Within PBEsol on HSE06 geometries, a vacancy on the O sublattice complexed with Si replacing Y in cubic yttrium oxide in Ia3̄ (charge 0, spin 1/2, on the Y site with 6 O at a mean 2.28 Å, about C1 symmetry, nucleus: O with 1 Si at 1.68 Å and 3 Y at 2.41 to 2.48 Å, 1.68 Å from the atom with the most spin) (remark: this charge is never the stable one) is found to have a ¹⁷O isotropic hyperfine coupling constant of -2.71 MHz, a uniaxial hyperfine constant b of the oxygen-17 nucleus (A∥ = a + 2b) of -6.49 MHz, an oxygen-17 quadrupole coupling constant (QCC) of -2.19 MHz and a N↑ − N↓ in the atom's Voronoi cell of 0.043 electrons.
Within HSE06, Zn replacing Ga complexed with C replacing O in beta-gallium oxide in C2/m (charge 0, spin 1/2, on the Ga site with 4 O at a mean 1.84 Å and the O site with 3 Ga at a mean 1.87 Å, about C1 symmetry, nucleus: Ga with 3 O at 1.84 to 1.88 Å and 1 C at 1.99 Å, 1.99 Å from the atom with the most spin) (remark: the isotropic part lacks core polarization) is found to have a gallium-69 contact hyperfine constant of -16.0 MHz and a b(⁶⁹Ga) (axial hf term, A∥ = a + 2b) of 11.8 MHz.
wurtzite Al₀.₇₅Sc₀.₂₅N:O with 6.25% anion-site substitution and 2.08% of cation sites vacant for charge compensation ((0001) film at +3% biaxial strain, one quasi-random Al35Sc12N45O3 cell, uniform polarization reversal through the layered hexagonal structure) was studied in PBEsol (remark: not checked against measurements), where its ΔEsw (switching barrier) equals 76.1 meV per formula unit and its relative energy of the reversed state (initial state = 0, dopants not redistributed) equals 7.3 meV per formula unit.
Within HSE06-D3(BJ)//r2SCAN+rVV10 with a CCSD(T) cluster correction, the etch step (*O)SiF3 + HF(g) + MeOH(g) → *OH + CH3OH(g) + SiF4(g) (HF breaking the last Si-O back bond, with MeOH as the proton's relay; once the site has reacted with 2 HF) on amorphous SiO₂ surface bearing 4.1 OH per square nanometer (at the Si that starts bonded to F at 1.56, F at 1.57, F at 1.57 and O at 1.60 Å, whose 1.60 Å bond breaks, 1.45 nm² cell) (remark: r2SCAN+rVV10 missed its lab check on barriers; a higher saddle may lie on the way; a lower path may exist; one patch of a glass that a learned potential made; one site of one small amorphous model; the saddle covers only a later part of the step; the surface is metastable, as it has a lower form) is found to have a ΔE‡ relative to the initial state of the path of 0.90 eV and a TS energy relative to isolated reactants of -0.28 eV.
Within PBEsol on r2SCAN geometries, a Sb interstitial in hafnium nitride (HfN) in Fm3̄m (remark: not checked against measurements; it pushes an atom of N off its site) is found to have a dissolution energy of Sb, referenced to bulk Sb of 12.94 eV.
One impact of a neutral 25 eV He atom on rearranged form of amorphous Si3N4 with NH2 and NH (incident along the normal, on a line that passes 1.12 Å from N 4.2 Å below the top and 0.41 Å from Si 5.2 Å below the top, slab at 0 K, depths below the host's highest atom, negative above it) was studied in r2SCAN molecular dynamics (remark: the pseudopotentials make the closest collision's repulsion too low; one trajectory, not a mean; a learned potential made the glass), where its projectile depth at 0.4 fs equals -0.85 angstrom, its projectile depth at 2.2 fs equals -0.20 angstrom, its projectile depth at 4.1 fs equals 0.45 angstrom, its projectile depth at 6 fs equals 1.10 angstrom, its projectile depth at 7.9 fs equals 1.75 angstrom and its projectile depth at 9.8 fs equals 2.40 angstrom.
Within optB88-vdW//rev-vdW-DF2, the reaction CH2CHCHC* → CHCHCHC* + H* on Pt(111) (remark: the same calculation in rev-vdW-DF2 missed its lab check) is found to have an Ea from the adsorbed reactant of 0.85 eV.
GaMe3 adsorbed on fluorinated MgO(111), with 13.1 bridging F per nm² (coverage 1.09 per nm², intact) was studied in r2SCAN+rVV10 (remark: not checked against measurements), where its adsorption energy, negative when adsorption is favourable equals -0.42 eV.